compound & case & functional & remark & ionization potential [eV] \\
\hline
Hf3ZrSe8 (hafnium zirconium selenide) & two-dimensional crystal, +0.75% biaxial strain in its plane & WC & - & 5.63 \\
ScSbTe3 & two-dimensional crystal & HSE06 & doubtful & 4.86 \\
SnGeF8 & two-dimensional crystal, on the lattice of TiSnF8 & GGA-PBE & - & 10.64 \\
CrGaS2Cl2 & two-dimensional crystal & GGA-PBEsol & doubtful & 5.94 \\